Simulation summary

NH2NH adsorbed on the (0001) surface of Ru precovered with 1.3 chd per nm², 1.59 nm² cell, chd: 1,3-cyclohexadiene / rev-vdW-DF2 (remark: the search may have missed a lower arrangement of the layer) / shortest bond from adsorbate N to surface Ru 2.11 Å / N-H bond length within the adsorbate 1.03 Å / N-N bond length within the adsorbate 1.45 Å